Computed values

With DFT (LDA), we obtain for strontium copper silver arsenide (Sr₂Cu₇AgAs₄) in C2/m (closely spaced impurity pair) a density of states N(E) averaged over approximately EF ± 0.4 eV of 0.252 states/eV per atom. Calculations on TaNbC in P3m1 with LAK yield a density of states N(E) averaged over approximately EF ± 0.4 eV of 0.272 states/eV per atom. Calculations on a Ni dopant on a Cu site (Ni_Cu) in intermetallic TaPtCu₄ in F4̄3m (dopant: Ni, 25%) with hybrid DFT (HSE06) (remark: doubtful: the average over energy may be far from the value at the Fermi level itself, and can even change the other way) yield a density of states N(E) averaged over approximately EF ± 0.4 eV of 0.271 states/eV per atom. With hybrid DFT (HSE06), we obtain for a Ti dopant on a Nb site (Ti_Nb) in delta′-niobium nitride in P6₃/mmc (on 1 of 18 sublattice sites) a density of states N(E) averaged over approximately EF ± 0.4 eV of 0.186 states/eV per atom. With BLYP, we obtain for ordered ZnSi₀.₅Ge₀.₅As₂ in Ama2 a density of states N(E) averaged over approximately EF ± 0.4 eV of 0.122 states/eV per atom. With LAK, we obtain for a neutral C interstitial in HfVAl2 in P4/mmm (32-atom cell) a density of states N(E) averaged over approximately EF ± 0.4 eV of 0.615 states/eV per atom. With hybrid DFT (HSE06), we obtain for a P dopant on a Te site (P_Te) in zirconium telluride (Zr₇Te) in Fm3̄m (on 1 of 4 sublattice sites) a density of states N(E) averaged over approximately EF ± 0.4 eV of 0.939 states/eV per atom. With DFT-PBEsol, we obtain for intermetallic Ti₁₃Ni₂ in P1̄ a density of states N(E) averaged over approximately EF ± 0.4 eV of 1.315 states/eV per atom. With DFT-PBEsol, we obtain for Pd7SnSb2 in Fmmm a density of states N(E) averaged over approximately EF ± 0.4 eV of 0.341 states/eV per atom. Calculations on a Mo dopant on a Hf site (Mo_Hf) in barium yttrium hafnium oxide (Ba₂YHfO₆) in Fm3̄m (on 1 of 4 sublattice sites) with DFT (r2SCAN) (remark: doubtful) yield a density of states N(E) averaged over approximately EF ± 0.4 eV of 0.554 states/eV per atom and a net spin magnetization integrated over the cell of 1.966 μ_B. Calculations on the neutral Ga vacancy (V_Ga) (5-fold site) in intermetallic SrRhGa₃ in I4mm (supercell of 25 atoms) with rev-vdW-DF2 yield a density of states N(E) averaged over approximately EF ± 0.4 eV of 0.545 states/eV per atom. With SOGGA, we obtain for neutral N in an interstitial position (Nᵢ) in Ta₃MoS₆Se₂ in Imm2 (supercell of 24 atoms) a density of states N(E) averaged over approximately EF ± 0.4 eV of 0.363 states/eV per atom. Calculations on an In dopant on a B site (In_B) (next to 2 C) in rhombohedral B₁₃C₂ (on 1 of 26 sublattice sites) with SCAN yield a density of states N(E) averaged over approximately EF ± 0.4 eV of 0.107 states/eV per atom. With DFT-PBEsol, we obtain for Mn2Ir2Co2GaSi in P-4m2 a density of states N(E) averaged over approximately EF ± 0.4 eV of 0.416 states/eV per atom, a spin polarisation near the Fermi level of 77.15 % and a highest spin moment of any atom of 3.265 μ_B. With optB86b-vdW, we obtain for a neutral Bi-on-Sc antisite defect (Bi_Sc) (site 2 of 3) in scandium bismuth telluride (Sc₅BiTe₄) in Immm (supercell of 30 atoms) a density of states N(E) averaged over approximately EF ± 0.4 eV of 0.719 states/eV per atom. With DFT-PBEsol, we obtain for titanium aluminum nitride (Ti₂AlN) in R3m a density of states N(E) averaged over approximately EF ± 0.4 eV of 0.448 states/eV per atom. With DFT (r2SCAN), we obtain for a Pt dopant on a Mn site (Pt_Mn) in manganese aluminum (MnAl) in Pm3̄m (dopant: Pt, 6.25%) a density of states N(E) averaged over approximately EF ± 0.4 eV of 0.500 states/eV per atom, a spin polarisation near the Fermi level of -37.56 %, a net spin magnetization integrated over the cell of 48.82 μ_B and a highest spin moment of any atom of 3.450 μ_B. With hybrid DFT (HSE06), we obtain for a neutral Ca vacancy in Ca2Pd3AgSb4 in P-4m2 (30-atom cell) a density of states N(E) averaged over approximately EF ± 0.4 eV of 0.376 states/eV per atom. Calculations on Y12In3Al in P4/mmm with TM yield a density of states N(E) averaged over approximately EF ± 0.4 eV of 1.220 states/eV per atom. Calculations on intermetallic FeIrPt₆ in C2/m with hybrid DFT (HSE06) yield a density of states N(E) averaged over approximately EF ± 0.4 eV of 0.482 states/eV per atom, a spin polarisation near the Fermi level of 0.37 % and a highest spin moment of any atom of 3.812 μ_B. With vdW-DF, we obtain for a Sb dopant on a Sn site (Sb_Sn) (site 2 of 3) in intermetallic Ir₅Sn₇ in I4mm (on 1 of 21 sublattice sites) a density of states N(E) averaged over approximately EF ± 0.4 eV of 0.379 states/eV per atom. With r2SCAN-L, we obtain for intermetallic GdCu₅ in F4̄3m a density of states N(E) averaged over approximately EF ± 0.4 eV of 0.484 states/eV per atom, a spin polarisation near the Fermi level of -8.47 % and a highest spin moment of any atom of 6.787 μ_B. Calculations on the neutral Ta vacancy (Vac_Ta) (site 1 of 2) in tantalum vanadium nitride (Ta₃V₂N₅) in P6̄m2 (supercell of 40 atoms) with DFT (r2SCAN) yield a density of states N(E) averaged over approximately EF ± 0.4 eV of 0.192 states/eV per atom. Calculations on a Mo dopant on a Cr site (Mo_Cr) in intermetallic CrRh₇ in Fm3̄m (on 1 of 4 sublattice sites) with hybrid DFT (HSE06) yield a density of states N(E) averaged over approximately EF ± 0.4 eV of 0.746 states/eV per atom, a spin polarisation near the Fermi level of 7.30 % and a highest spin moment of any atom of 3.410 μ_B.